an extra O atom in amorphous Ru50Zr50 (in one cell, at the highest saddle of the easiest endless path, with nearby atoms Zr 2.04, Zr 2.04, Ru 2.06 Å away, without zero-point energy) was studied in r2SCAN (remark: not checked against measurements; a most stable site has a host atom moved to another place, and a lower one may have been missed; for H in metallic glasses such barriers are mostly above the measured ones; a learned potential made the glass), where its diffusion barrier equals 2.48 eV.

an excess chlorine atom in a-Ta₅₀C₂₅N₂₅ (in one cell, at the highest saddle of the easiest endless path, with nearby atoms Ta 2.34, Ta 2.35, Ta 2.35, N 2.57, Ta 2.57 Å away, without zero-point energy) was studied in RPBE on rescaled r2SCAN geometries (remark: not checked against measurements; the glass itself settled at a site, which makes this unsure; a most stable site has a host atom moved to another place, and a lower one may have been missed; for H in metallic glasses such barriers are mostly above the measured ones; a learned potential made the glass), where its diffusion barrier equals 3.53 eV.

Within PBEsol on rescaled r2SCAN geometries, an excess chlorine atom in a-W₂N (mean over cells, without zero-point energy) (remark: not checked against measurements; the glass itself settled at a site, which makes this unsure; a cell of the glass isn't fully settled; the settled glass's own saddles weren't calculated, which makes the barrier unsure; a most stable site has a host atom moved to another place, and a lower one may have been missed; an unconverged hop may be higher; the glass itself settled at a saddle, which makes this unsure; leaves out a cell with no converged saddle; for H in metallic glasses such barriers are mostly above the measured ones; a learned potential made the glass) is found to have a diffusion barrier of 3.73 eV.

Within RPBE on rescaled r2SCAN geometries, an excess oxygen atom in a-Ti₄₇N₃₃O₂₀ (in one cell, at the highest saddle of the easiest endless path, with nearby atoms Ti 1.93, Ti 2.00, Ti 2.08, Ti 2.15 Å away, without zero-point energy) (remark: not checked against measurements; the glass itself settled at a site, which makes this unsure; a most stable site has a host atom moved to another place, and a lower one may have been missed; an unconverged hop may be higher; exchange with the host's own atoms wasn't searched, and may be easier; for H in metallic glasses such barriers are mostly above the measured ones; a learned potential made the glass) is found to have a diffusion barrier of 3.08 eV.

an excess chlorine atom in a-Ru₈₀P₂₀ (in one cell, at the highest saddle of the easiest endless path, with nearby atoms Ru 2.20, Ru 2.24, Ru 2.24, Ru 2.27, Ru 2.29, Ru 2.74 Å away, without zero-point energy) was studied in PBEsol on rescaled r2SCAN geometries (remark: not checked against measurements; a most stable site has a host atom moved to another place, and a lower one may have been missed; for H in metallic glasses such barriers are mostly above the measured ones; a learned potential made the glass), where its diffusion barrier equals 2.60 eV.

an excess fluorine atom in a-Ti₄₇N₃₃O₂₀ (in one cell, at the highest saddle of the easiest endless path, with nearby atoms Ti 1.94, Ti 1.97, Ti 2.01 Å away, without zero-point energy) was studied in r2SCAN (remark: not checked against measurements; the glass itself settled at a site, which makes this unsure; the glass itself settled at a saddle, which makes this unsure; a most stable site has a host atom moved to another place, and a lower one may have been missed; for H in metallic glasses such barriers are mostly above the measured ones; a learned potential made the glass), where its diffusion barrier equals 3.01 eV.